At the r2SCAN+SOC level, Cd incorporated on the Pd sublattice (9-fold site) in Pd3Te2 (Cmcm, No. 63) (doped with 8.33% cadmium) shows a density of states N(E) averaged over approximately EF ± 0.4 eV of 0.474 states/eV per atom.